Computed values

PW91 run on TiSi, (010) film, about 8 Å thick finished: workfunction = 3.60 eV
LDA run on (11-20) rhombohedral PbSnSb2 surface (R3m), 4.1 Å slab finished: workfunction = 4.21 eV